Simulation summary

r2SCAN+rVV10 run on CdGa₂SiAs₄ (I4̄2m) finished: K_0 = 72 GPa
HSE run on ZnBe₂O₃ (Imm2), temperature: 300 finished: lattice thermal conductivity along the most conductive direction at 300 K from the Boltzmann transport equation with HSE06 = 52.41 W/mK, HSE06-BTE average κ_lat at 300 K with no isotope scattering = 44.62 W/mK, proportion of heat-carrying phonon scattering due to 4-phonon interactions at 300 K (Peierls-Boltzmann equation, HSE06 hybrid functional) = 3.4 %, phonon MFP at 50% of cumulative κ_L at 300 K from the HSE06 Boltzmann transport equation = 136.0 nm, phonon thermal conductivity along a at 300 K from the BTE with HSE06 force constants = 37.49 W/mK, phononic thermal conductivity κ_ph parallel to the crystallographic b axis at 300 K from the BTE at the HSE06 level = 52.41 W/mK
r2SCAN+rVV10 run on WMoTe₂S₂ (Pmn2₁) finished: calculated bandgap energy = 0.00 eV
r²SCAN run on Rb₃KBa₄Ti₄Nb₄O₂₄ (Cm) finished: shear modulus μ = 46 GPa, Young's modulus (Y) = 120 GPa
r2SCAN, from the elastic constants run on HfSnO₄ (Cmmm) finished: polycrystalline P-wave velocity V_P = 6.62 km s⁻¹, v_t (polycrystal) = 3.58 km s⁻¹, elastic Debye temperature = 502 K
r2SCAN+rVV10 run on Ba₂BiF₂ (100) (I4/mmm) finished: surface energy σ = 0.60 J/m2
r2SCAN+rVV10 run on Ti₂TaSb (Ama2) finished: average volume per atom = 17.8 Å^3/atom
r²SCAN run on Dy₂PS (R3̄m) (remark: 4f moments left out) finished: magnetic moment = 0.00 μ_B/atom